First-principles data

Within AM05, Al₂CoFe₂Ga₂ (Fmmm) (-4.5% biaxial strain in the (001) plane) is found to have an average DOS within approximately ±0.2 eV of the Fermi level of 0.508 states/eV per atom.

WInOBr4 (C2/m) (-4.5% biaxial strain in the (100) plane) was studied in rev-vdW-DF2, where its average DOS within approximately ±0.2 eV of the Fermi level equals 0.791 states/eV per atom and its half-trace of the in-plane stress tensor (compression negative) equals -8.493 GPa.